HSE06 on r2SCAN geometries predicts that an In atom (bonded to 5 O; 2.68 Å from the defect) at interstitial H (charge +1; as a hydroxyl; nearest metals In at 2.6 Å, In at 2.7 Å, In at 2.7 Å, In at 2.8 Å and In at 2.8 Å) in amorphous ternary oxide containing indium and zinc in a mole ratio of 5 to 1 (remark: such values missed their lab check, which had only other elements; a learned potential made the glass) has a quadrupole coupling constant C_Q of ¹¹⁵In of 174 MHz.

harmonic transition-state theory on r2SCAN+rVV10//rev-vdW-DF2 predicts that the reaction IrF6* → IrF5* + F* on Si-terminated IrSi(011) (axes b < a < c) precovered with 7.6 Si per nm² (1.57 nm² cell) (remark: the same calculation in rev-vdW-DF2 missed its lab check on clean surfaces' barriers; the surface itself rearranges; may be too fast, as any rise to the separated fragments isn't counted; further bonds break past the saddle) has a common logarithm of the reaction probability per molecule striking the surface from the gas at 300 °C of 0.0.

RPBE//r2SCAN+rVV10 predicts that the etch step (*O)3Si(OH) + HF(g) + H2O(g) → (*O)3SiF + H2O(g) + H2O(g) (HF replacing OH, with H2O as the proton's relay) on amorphous SiO2 carrying 2.1 O-bound trimethylsilyl groups and 2.1 OH on each square nanometer (at the Si that starts bonded to O at 1.60, O at 1.61, O at 1.62 and O at 1.65 Å, whose 1.62 Å bond breaks, 1.45 nm² cell) (remark: not checked against measurements; one patch of a glass that a learned potential made; one site of one small amorphous model) has a combined adsorption energy E_ads of both molecules in the pre-reaction complex (negative if favourable) of -0.55 eV, an overall reaction energy (isolated reactants to isolated products) of 0.00 eV, a ΔE on going from isolated reactants to isolated products at the preferred site among those tested of -0.35 eV, a final-state energy relative to the separated reactants (products still adsorbed) of -0.26 eV and a ΔE_des for removal of both gas-phase products of 0.26 eV.

CCSD(T)//ωB97X-D3(BJ) gives the gas-phase dissociative ionization e⁻ + SnH2(NMe2)2 → SnH2(NMe2) + NMe2⁺ (rearranged) + 2 e⁻ (remark: not checked against measurements) a 0 K thermochemical threshold energy of 8.32 eV.

harmonic transition-state theory on rev-vdW-DF2 gives the dissociation of adsorbed SiH3Cl into adsorbed SiH2Cl and H on F-covered, Si-terminated tetragonal MoSi2(112) (16.9 F nm⁻²) (1.24 nm² cell) (remark: this method missed its lab check on clean surfaces' barriers; the surface itself rearranges; the layer rearranges into a higher form than its reference, and a lower one may exist; the layer has a lower arrangement that the search missed; may include a further rebuilding of the surface) a lg(k_rev/s⁻¹) at 300 °C, site-normalised, unit coverages of 5.8.

r2SCAN+rVV10 gives the band of the symmetric C-H stretch of CH3 bonded to C (3 modes per cell) at the reacting site after the step Si-H* + Hf(NEtMe)4 → Si-Hf(NEtMe)3* + HNEtMe on H/Si0.5Ge0.5(100)-(2×1) with two H per dimer (one on each atom) (1.2 nm² cell) (remark: one random arrangement of the alloy; the product may have lower forms) a harmonic vibrational frequency (intensity-weighted average) of 3014 cm^-1, an anharmonic frequency (Morse estimate) of 2885 cm^-1 and a harmonic band position after H → D exchange of 2165 cm^-1.

DFT (LDA) gives (Al, Ta) co-doped BaZrO3 perovskite (1 Al and 1 Ta on Zr sites per 8 f.u.) (lowest arrangement found, stress-free, space group P4/m, pseudocubic axes a ≤ b ≤ c, single domain at 0 K and fixed strain) (remark: not checked against measurements; its symmetry isn't settled) a large-signal εr (E ∥ c, ±1 MV/cm) of 56.3, an induced dipole moment per unit volume along c in a 1 MV/cm field of 4.89 μC/cm2 and an energy storage density at 1 MV/cm along c of 2.40 J/cm³.

DFT-PBEsol predicts that Mg-doped rock-salt CaO (1 Mg replacing Ca in 16 formula units) (stress-free, space group Im-3m) (remark: not checked against measurements) has a lowest zone-center optical phonon frequency of the 32-atom cell without LO-TO splitting of 153 cm^-1 and a highest zone-centre optical phonon frequency in the 32-atom cell without LO-TO splitting of 484 cm^-1.

r2SCAN+rVV10//rev-vdW-DF2 gives HI adsorbed on the (111) surface of rhodium precovered with 1.3 hfac per nm² (1.57 nm² cell, hfac: hexafluoroacetylacetonate) (remark: the same calculation in rev-vdW-DF2 missed its lab check on clean surfaces; the slab's lower magnetic state isn't used) an adsorption energy, with more negative values meaning stronger binding of -1.15 eV.

PBE0-D3(BJ)/SMD//B3LYP-D4 gives the acid hydrolysis of the Si–Si bond in the silicon cluster model Si(SiH3)2F-SiH3 by H3O⁺ in aqueous solution (3 further explicit waters, etchant at 1 mol/L, associative path) (remark: this method missed its lab check; the change with temperature is unreliable; probably too high, as the hydronium must stay beside the bond) a log10 of the per-bond transition state theory rate in s⁻¹ at 80 °C in 1 M etchant of -13.1 and a log10 of the per-bond transition state theory rate in s⁻¹ at 160 °C in 1 M etchant of -10.3.

r2SCAN on r2SCAN+rVV10 geometries gives a surface O atom (bonded to H and Al, and to Si of the adsorbate; donating an H bond to O; level with the adsorbate-free surface's top heavy atom) beside intact adsorbed SiH2Cl2 on (OH + H)/AlN(10-10) (one Al-OH bond per top Al, one N-H bond per top N) (coverage 1.08 per nm²) (remark: the surface is metastable, as it has a lower form) an initial-state Bader charge of O (no core hole) of -1.59 e and a final-state Bader charge of O, including the core-hole charge of -0.94 e.

DFT-HSE06 predicts that a hydrogen–vacancy defect pair (H_i–V_P) in 3C-GaP (charge +1, spin 1/2, about Cs symmetry, nucleus: P with 4 Ga at 2.34 to 2.36 Å, 2.34 Å from the atom with the most spin) (remark: this charge is never the stable one; the isotropic part lacks core polarization) has an isotropic ³¹P hyperfine coupling constant of 104 MHz and a b(³¹P) (A∥ = a + 2b) of 20.1 MHz.